Calculated properties

## molybdenum disulfide, two-dimensional (2D) nanosheet, biaxial strain ε_∥ = -1.2%
HSE06@PBE results
computed band gap: 2.40 eV

## Ti4CN (space group I-4m2, No. 119), biaxial ε_∥ = -1%, (001) plane
optB88-vdW results
computed band gap: 0.00 eV

## WSnO5 (space group Pmm2, No. 25)
HSE06@PBE results
computed band gap: 2.12 eV

## BAlSb2 (space group P-4m2, No. 115), under uniaxial strain of +2.4% in the [110] direction
DFT-PBE results
computed band gap: 0.00 eV

## cadmium sulfide (space group P6_3mc, No. 186), keeping the CdSe lattice
HSE06@PBE results
computed band gap: 1.77 eV
experimental value: unstrained CdS (P63mc): band gap 2.4 eV (bulk)

## rhombohedral KNbO3 (space group R3m)
DFT-PBEsol results
computed band gap: 2.34 eV

## 2H-lead iodide, -3.6% biaxial strain in (0001), no Poisson relaxation
HSE06@PBE results
computed band gap: 2.69 eV
experimental value: unstrained PbI2 (P-3m1): band gap 2.3 eV

## Zn6SeS2Te3 (space group P31m)
DFT-PBE results
computed band gap: 0.35 eV

## TiAl2Ba3O8 (space group Cm, No. 8)
DFT-PBEsol results
computed band gap: 2.30 eV

## TlAgK2F6 (space group Fm-3m, No. 225)
DFT-PBE results
computed band gap: 0.29 eV

## LaYO3 (space group P3m1), at 10 GPa
DFT-PBEsol results
computed band gap: 4.03 eV

## Ti2Cr2AgCuS8 (space group Imm2, No. 44)
DFT-PBEsol results
computed band gap: 0.00 eV

## Cd4HgSe5 (space group R3m)
DFT-PBEsol results
remark: doubtful: the gap is so narrow that the bands may be crossed or inverted
computed band gap: 0.02 eV

## 1T-tin diselenide (space group P-3m1, No. 164), under uniaxial strain of +1% in the [1-100] direction
B3PW91 results
computed band gap: 1.26 eV
experimental value: unstrained SnSe2 (CdI2 type (C6), P-3m1): band gap 1.0 eV (indirect)

## InGeSbTe4 (space group I-4m2, No. 119), at 2 gigapascals
DFT-PBE results
computed band gap: 0.00 eV

## SnZrS2Se2 (space group Pm, No. 6), +3.6% biaxial strain in (100), no Poisson relaxation
DFT-HSE06 results
computed band gap: 0.37 eV

## germanium (space group Ia-3, No. 206)
GFN1-xTB (tight binding) results
computed band gap: 0.00 eV

## Al4As3P (space group P-43m, No. 215)
GW (G0W0@PBE) results
computed band gap: 1.89 eV

## A-type Y2O3 (space group P-3m1), at 10 GPa
GW (G0W0@PBE) results
computed band gap: 5.90 eV
experimental value: Y2O3 (cubic, Ia-3) at ambient pressure: band gap 5.6 eV

## BaSrTi2O6 (space group Cm), +1% uniaxial strain along [100]
r²SCAN+rVV10 results
computed band gap: 2.45 eV
experimental value: Ba0.5Sr0.5TiO3 (alloy, Pm-3m): optical gap 3.05 eV (film, spin-coated at 5500 rpm on Si, annealed at 850 C, Tauc plot from reflectance)

## Mn2STe (space group Pm, No. 6), under uniaxial strain of +1.5% in the [100] direction
DFT-HSE06 results
computed band gap: 1.18 eV

## CuCo2MnGe2 (space group P-3m1)
DFT-PBEsol results
computed band gap: 0.00 eV

## SnHg2SrO5 (space group P3m1, No. 156)
LAK results
computed band gap: 0.00 eV

## TiSiC2 (space group Cm, No. 8)
DFT-PBE results
computed band gap: 0.83 eV

## GeSiO4 (space group P21212)
PBEsol+D3(BJ) results
computed band gap: 3.31 eV

## Ge2Sc2Te5 (space group P-3m1, No. 164), under uniaxial strain of +1% in the [1-100] direction
HSEsol results
computed band gap: 1.10 eV

## NbTaN2 (space group P-6, No. 174), +2.25% [11-20]/[1-100] shear strain
r²SCAN+SOC results
computed band gap: 0.00 eV

## Sc2CdS4 (space group I-4, No. 82)
DFT-PBEsol results
computed band gap: 2.29 eV
experimental value: Sc2CdS4 (spinel, Fd-3m): band gap 2.3 eV

## zirconium diselenide (space group Fm-3m, No. 225)
DFT-r2SCAN results
computed band gap: 0.00 eV
experimental value: ZrSe2 (P-3m1): band gap 1.2 eV

## zinc germanium phosphide (space group I-42d, No. 122), keeping the SnGeP2 lattice
DFT-PBEsol results
computed band gap: 0.00 eV
experimental value: unstrained ZnGeP2 (chalcopyrite, I-42d): band gap 2.2 eV (298 K)

## AlGaNP (space group P3m1, No. 156), +3% [11-20]/[1-100] shear strain
r²SCAN+D4 results
computed band gap: 0.00 eV

## NbLi2Se2 (space group P-4m2, No. 115), biaxial ε_∥ = +2.4%, (001) plane
WC results
computed band gap: 0.00 eV